DFT results

Crystal	System	Theory	Remark	Longitudinal force constant ΦL(Mo–C) for the 4 C atoms nearest to Mo [eV/Å²]
diamond (C)	Mo on a lattice site (Mo_C), defect charge +1, spin magnetic moment 1 μB	DFT (PBEsol)	rough, as its electronic state depends on the k-points; sensitive to a small gap between the defect's levels	31.3